* TaSe2 in P-6m2: r2SCAN+rVV10 mean Bader charge (Ta) 1.64 e, mean Bader charge (Se) -0.82 e
* FrZnGaF6 in Imma, orthorhombic: r2SCAN shifted to the HSE06 gap onset of direct absorption at 1 per μm 7.98 eV, calculated onset above band gap 1.62 eV, onset of direct absorption at 10 per μm 8.57 eV, direct absorption at 589 nm 0.00 per μm, efficiency of an ideal solar cell 0.5 μm thick by direct absorption 0.0 %